Calculated properties

With DFT-r2SCAN, we obtain for the Mg2Zn3S5 (1 0 0) surface (I-4m2) (slab thickness = 3.9 Å) an ionization potential of 6.6 eV. Calculations on the Sc2O (1 0 1) surface (I41/amd) (slab thickness = 11.9 Å) with SCAN+rVV10 (remark: doubtful: it includes the strain energy of another functional's geometry) yield a surface energy of 1.8 J/m². With DFT-PBEsol, we obtain for the (10-10) surface of Fe5Sn (P-3m1) (14.2 Å film) a density of states within about 0.2 eV of the Fermi level of 0.831 states/eV per atom, a spin polarisation near the Fermi level of -31.95 % and a largest spin moment on one atom of 2.533 μB. With optB88-vdW, we obtain for a Ge substitutional on Si in Sc3Zn4Si2 (P31m) (1-in-6 replacement) (remark: doubtful: it includes the strain energy of another functional's geometry) a substitution energy of 0.0 eV.